Calculated properties

| compound | symmetry | case | theory | calculated minimum direct energy gap [eV] |
|---|---|---|---|---|
| ScInS2(11-20) | P6_3/mmc | 5.5 Å film | HSEsol | 1.932 |